Calculated properties

formula & symmetry & case & theory & remark & atomic spin population (Voronoi partitioning) [electrons] \\
\hline
monoclinic hafnium(IV) oxide & P2$_1$/c & Ba-Ba pair (BaHf–BaHf), charge -1, spin 1/2, about C1 symmetry, nucleus: Hf with 7 O at 2.03 to 2.23 Å, 6.57 Å from the atom with the most spin & DD-PBE0 on HSE06 geometries & this charge is never the stable one & 0.000 \\